DFT-r2SCAN predicts that TaNbCr2Co2 (Imm2, no. 44) has an energy of formation of 0.0 eV per atom.
DFT-PBEsol predicts that Zn3Se2S (Pm, no. 6) has an energy of formation of -0.7 eV per atom.